Simulation summary

We ran r2SCAN+rVV10 on a theta-Al2O3 (001) slab model (space group C2/m, 6 cation layers, no substrate) (indexed on a 11.8 × 2.9 × 5.6 Å cell, at +2% biaxial strain, bare) (remark: not checked against measurements) and found that its bulk stress σ_xx at the same strain (x along the 2.96 Å in-plane cell edge, tension positive) is 10.10 GPa, its in-plane stress perpendicular to the 2.96 Å cell edge in the bulk crystal at the same strain (tensile positive) is 6.97 GPa, its absolute off-diagonal in-plane stress σ_xy of the equally strained bulk crystal (x ∥ 2.96 Å lattice vector) is 0.00 GPa, its tensile surface stress along the 2.96 Å in-plane lattice vector (compression negative) is -11.63 N/m, its in-plane surface stress normal to the 2.96 Å lattice vector (positive = tensile) is 0.77 N/m and its absolute shear surface stress along the 2.96 Å lattice vector is 0.01 N/m.